Calculated properties

Crystal	Space group	System	Theory	Remark	Isotropic ⁶⁹Ga hyperfine coupling a [MHz]	Axial ⁶⁹Ga hyperfine coupling b (A∥ = a + 2b) [MHz]
wurtzite GaN	P63mc, #186	(P_N–H_i) defect complex, charge 0, spin 1/2, about Cs symmetry, nucleus: Ga with 4 N at 1.95 to 1.97 Å and 1 H at 2.22 Å, 2.22 Å from the atom with the most spin, mean of 2 alike	DD-PBE0 on HSE06 geometries	this charge is never the stable one; the isotropic part lacks core polarization	-39.8	5.36
monoclinic Ga2O3	-	point defect Zn_Ga, charge +1, spin 1, on the Ga site with 4 O at a mean 1.84 Å, about Cs symmetry, nucleus: Ga with 6 O at 1.93 to 2.09 Å, 3.36 Å from the atom with the most spin, mean of 2 alike	DD-PBE0 on HSE06 geometries	the isotropic part lacks core polarization	-8.96	0.20
Ga1 In1 O4 Zn1	P2/m, #10	(N_O–N_O) defect complex, Ga and Zn ordered in rows, charge +3, spin 1/2, on the O site with 2 Ga and 2 Zn at a mean 1.99 Å and the O site with 1 Ga and 3 In at a mean 2.15 Å, about Cs symmetry, nucleus: Ga with 3 O at 1.80 to 1.83 Å and 1 N at 1.98 Å, 2.47 Å from the atom with the most spin	HSE06	the isotropic part lacks core polarization	296	26.8
cubic GaAs	-	point defect C_i, charge +1, spin 1/2, about C2v symmetry, nucleus: Ga with 4 As at 2.44 to 2.45 Å, 6.21 Å from the atom with the most spin, mean of 2 alike	PBEsol on HSE06 geometries	the isotropic part lacks core polarization	14.3	0.60